Computed values

compound; case; theory; remark; nearest-neighbour Cl_ads–Al_surf distance [Å]
atomic Cl adsorbed on Al/Rh-terminated RhAl(110) precovered with 6.9 Al(CH3) per nm²; 1.01 nm² cell; rev-vdW-DF2; the layer rearranges into a higher form than its reference, and a lower one may exist; 2.25